DFT results

wurtzite MgTe (P63mc), (11-20) surface, 6.9 Å film | DFT-PBE | surface energy per unit area 0.31 J/m^2
InTe (indium(II) telluride) (I4/mcm), (101)-oriented surface, 5.4 Å thick | DFT-PBEsol | surface energy per unit area 0.21 J/m^2
HfZrN2 (C2/m), (010) surface, 4.8 Å film | revPBE (remark: doubtful: it includes the strain energy of another functional's geometry) | surface energy per unit area 2.70 J/m^2
(0001)-oriented α-trilithium antimonide surface, 16.7 Å thick | MACE-MPA-0+D3(BJ) (machine-learned potential) | surface energy per unit area 0.66 J/m^2
(101̄0)-oriented wurtzite magnesium monosulfide surface (P6₃mc), 3.5 Å thick | DFT (r2SCAN) | surface energy per unit area 0.50 J/m^2
(100)-oriented Ag4 S4 Ti1 surface (I4̄2m), 5.9 Å thick | DFT-PBE (remark: doubtful: it includes the strain energy of another functional's geometry) | surface energy per unit area 0.35 J/m^2
InGaP2 (R-3m), (11-20) surface, 5.7 Å film | DFT-PBE | surface energy per unit area 0.67 J/m^2
(100)-oriented Ir2 Ni1 Si6 surface (Immm), 5.9 Å thick | PET-OMat-S (machine-learned potential) | surface energy per unit area 1.32 J/m^2
SiC (P63/mmc), (10-10) surface, 9.9 Å film | non-SCC DFTB (tight binding) | surface energy per unit area 1.43 J/m^2; vs experimental value: SiC (phase not stated): mean surface energy = 2.8 J/m² (ceramic)
WMoN2 (P-3m1), (10-10) surface, 4.9 Å film | DFT-PBEsol | surface energy per unit area 2.05 J/m^2
ZrGe₂ (zirconium digermanide) (Cmcm), (001)-oriented surface, 9.4 Å thick | PET-MAD-S 1.6 (machine-learned potential) | surface energy per unit area 1.33 J/m^2
(110)-oriented C2 Nb1 Ta1 surface (P4/mmm), 4.4 Å thick | DFT (r2SCAN) (remark: doubtful: it includes the strain energy of another functional's geometry) | surface energy per unit area 1.70 J/m^2
(100)-oriented Co2 Mo1 Si2 V1 surface (Pmn2₁), 5.3 Å thick | DFT (LDA) (remark: doubtful: it includes the strain energy of another functional's geometry) | surface energy per unit area 3.47 J/m^2
Lu2Pd2In (P4/mbm), (100) surface, 7.5 Å film | DFT-PBEsol | surface energy per unit area 1.49 J/m^2
(112̄0)-oriented TiP-type hafnium monophosphide surface, 5.4 Å thick | DFT-PBEsol | surface energy per unit area 1.99 J/m^2
(101̄0)-oriented Mn1 Nb1 P2 surface (P3̄m1), 11.5 Å thick | MACE-MPA-0 (machine-learned potential) | surface energy per unit area 1.31 J/m^2
(112̄0)-oriented Mg1 S1 Se1 Zn1 surface (P3m1), 6.1 Å thick | RPBE+D3 (remark: doubtful: it includes the strain energy of another functional's geometry) | surface energy per unit area 0.51 J/m^2
(112̄0)-oriented Hf1 O6 Ta2 surface (P3̄m1), 3.6 Å thick | DFT-PBEsol | surface energy per unit area 0.75 J/m^2
(112̄0)-oriented delafossite PdCoO₂ surface, 7.2 Å thick | PET-OMat-S (machine-learned potential) | surface energy per unit area 1.25 J/m^2
(112̄0)-oriented Al1 Cu1 surface (R3̄m), 6.9 Å thick | PET-OMAD-S (machine-learned potential) | surface energy per unit area 1.39 J/m^2
LiBO₂ (lithium metaborate) (I4̄2d), (110)-oriented surface, 7.4 Å thick | PW91 (remark: doubtful: it includes the strain energy of another functional's geometry) | surface energy per unit area 0.69 J/m^2
(100)-oriented gamma-TiCu surface (P4/nmm), 6.3 Å thick | DFT (LDA) | surface energy per unit area 2.72 J/m^2
(100)-oriented β-tin-type indium monoantimonide surface, 14.5 Å thick | PBEsol+D3(BJ) (remark: doubtful: it includes the strain energy of another functional's geometry) | surface energy per unit area 0.77 J/m^2
(100)-oriented Ge1 O4 Si1 surface (P4̄2₁m), 8.6 Å thick | PBEsol+D3 (remark: doubtful: it includes the strain energy of another functional's geometry) | surface energy per unit area 1.46 J/m^2
CdO (cadmium monoxide) (Fm3̄m), (110)-oriented surface, 5.1 Å thick | DFT (LDA) | surface energy per unit area 1.85 J/m^2; vs experimental value: CdO (Fm-3m): mean surface energy = 0.5 J/m² (rough surface enthalpy from heat of dissolution of powder, heat of solution calorimetry)
L10 NiPt (P4/mmm), (110) surface, 9.6 Å film | SevenNet-l3i5 (machine-learned potential) | surface energy per unit area 1.96 J/m^2
(100)-oriented Co1 Fe1 surface (Cmmm), 4.2 Å thick | MEAM (force field) | surface energy per unit area 2.48 J/m^2
AgInTe2 (R3m), (11-20) surface, 9.3 Å film | PET-OMat-S (machine-learned potential) | surface energy per unit area 0.17 J/m^2
(101̄0)-oriented Fe1 Pt1 surface (R3̄m), 5.5 Å thick | SevenNet-0 (machine-learned potential) | surface energy per unit area 1.78 J/m^2
(112̄0)-oriented Ba1 F4 Sr1 surface (R3̄m), 8.6 Å thick | PET-MAD-S 1.6 (machine-learned potential) | surface energy per unit area 0.53 J/m^2
(010)-oriented Mg1 O2 Zn1 surface (Cmmm), 7.7 Å thick | DFT-PBE (remark: doubtful: it includes the strain energy of another functional's geometry) | surface energy per unit area 3.09 J/m^2
(112̄0)-oriented Pb5 S3 Se1 Te1 surface (R3m), 8.6 Å thick | DFT (LDA) (remark: doubtful: it includes the strain energy of another functional's geometry) | surface energy per unit area 0.42 J/m^2